Calculated properties

At the LAK on r2SCAN geometries level, an O atom (bonded to 2 In and 1 Ga; 3.24 Å from the defect) at an O vacancy (charge +2; the missing O was bonded to 2 In and 1 Ga; nearest metals In at 2.3 Å, Ga at 2.9 Å, In at 3.0 Å, Ga at 3.7 Å and Ga at 3.8 Å) in InGaZnO4 (amorphous) (remark: such values missed their lab check; a learned potential made the glass) shows a ¹⁷O C_Q of 4.01 MHz.